Computed values

Compound & Symmetry & System & Method & Remark & Result \\
\hline
Ag$_{4}$Cu(001) & C2/c & 9.2 Å film & EAM (force field) & - & surface energy 0.98 J/m² \\
Ru$_{3}$WNi$_{2}$Cu$_{2}$Al$_{8}$ & Fmmm & - & r²SCAN & doubtful: the cell and its end members may not have kept one structure & ΔE$_{mix}$ vs. Pmmm Ru$_{2}$NiCuAl$_{4}$ and Pmmm W$_{2}$NiCuAl$_{4}$ 74.37 meV per atom \\